DFT results

ordered In2Hf0.5Ti0.5Se3 [Pm] / rev-vdW-DF2 / E_mix (ref. In2TiSe3 and In2HfSe3, both P21/m): 2.692 meV/atom